Crystal & System & Method & Remark & Result \\
\hline
freestanding ZrO2 membrane with (110) faces and 6 cation layers, derived from the tetragonal P42/nmc polymorph & hkl for a 3.6 × 3.6 × 5.2 Å cell, 1 O_ads (peroxo) per 26 Å² cell per side & one-shot HSE06 on r²SCAN+rVV10 orbitals and geometries & not checked against measurements; it may have no barrier to the lower form; only metastable & specific surface energy (mean of both faces, relative to the crystal and free O2 at 0 K) 1.81 J m⁻²; energy with respect to the bulk monoclinic (P21/c) phase and isolated O2 at 0 K 594.6 meV per cation; peroxide formation energy per added O, referenced to the clean slab and O2 (negative = exothermic) 0.041 eV; change in ionization potential relative to the bare film (from the bulk VBM, averaged over both surfaces) -0.01 eV \\
a free-standing (110) film of 8 cation layers cut from tetragonal (P42/nmc) HfO2 & indexed on a 3.6 × 3.6 × 5.2 Å cell, with 2 × (O replaced by 2 F) on each face per 26 Å² cell & one-shot HSE06 on r²SCAN+rVV10 orbitals and geometries & not checked against measurements; it may have no barrier to the lower form; only metastable & specific surface energy (mean of both faces, relative to the crystal and free HF and H2O at 0 K) -1.49 J m⁻²; energy measured from bulk monoclinic (P21/c) and reservoirs of free HF and H2O at 0 K -146.8 meV per cation; reaction energy relative to the bare film per O replaced by 2 F, consuming HF and releasing H2O (negative if favorable) -2.603 eV; change in ionization potential relative to the bare film (from the bulk VBM, averaged over both surfaces) -0.04 eV \\
freestanding (111)-oriented monoclinic Hf0.5Zr0.5O2 (P21/c) thin film with a thickness of 4 cation layers & plane-by-plane Hf/Zr ordering, uncovered surfaces & PBEsol on r²SCAN+rVV10 geometries & not checked against measurements & specific surface energy (mean of both faces) 1.34 J m⁻²; energy with respect to the bulk monoclinic (P21/c) phase 513.7 meV per cation; magnitude of the vacuum-level offset between the two faces 0.00 eV \\